A Zn atom (bonded to 4 O; 3.67 Å from the defect) at an O vacancy holding two H (charge 0; as two H on metals; the missing O was bonded to 4 Zn; nearest metals Zn at 2.0 Å, Zn at 2.1 Å, Zn at 2.4 Å, Zn at 2.8 Å and Zn at 2.9 Å) in amorphous Ga-Zn-O with Ga:Zn = 1:5 was studied in LAK on r²SCAN geometries (remark: such values missed their lab check; a learned potential made the glass; includes a lasting rearrangement of the glass), where its C_Q(⁶⁷Zn) equals 20.6 MHz.
A Zn atom (bonded to 4 O; 2.41 Å from the defect) at interstitial H (charge +1; as a hydroxyl; nearest metals Zn at 2.3 Å, Zn at 2.4 Å, In at 2.7 Å, Zn at 2.9 Å and Zn at 3.2 Å) in amorphous In-Zn-O with In:Zn = 1:3 was studied in LAK on r²SCAN geometries (remark: such values missed their lab check; a learned potential made the glass; includes a lasting rearrangement of the glass), where its C_Q(⁶⁷Zn) equals 26.8 MHz.